optB88-vdW//r2SCAN+rVV10 run on amorphous SiO2 surface bearing 4.1 OH groups per nm², reaction O-H* + Ni(dmap)2 → O-Ni(dmap)* + Hdmap (Ni(dmap)2 = bis(1-dimethylamino-2-propoxo)nickel) at a full inhibitor layer of (dimethylamino)trimethylsilane (bound by SiMe3(NMe2) + H* → SiC3H9* + C2H7N; 2.8 per nm²), surface cell area 1.45 nm² (remark: not checked against measurements; crowded by its periodic images; from a constrained structure, not a true saddle; its electronic state is in doubt; one patch of a glass that a learned potential made; the slab has a lower form) finished: activation barrier from the adsorbed state = 3.35 eV
r2SCAN+rVV10 run on amorphous Al2O3 (7.2 OH/nm²) after O-H* + RuCp2 → O-Ru(C5H5)* + CpH, reaction Ru(C5H5)* + H2 → RuH(C5H5)* + H* (with that H on an atom that held the fragment), surface cell area 1.11 nm² (remark: not checked against measurements; a bond of the adsorbed molecule is much longer than in the gas; one patch of a glass that a learned potential made; the slab has a lower form) finished: activation barrier from the adsorbed state = 1.04 eV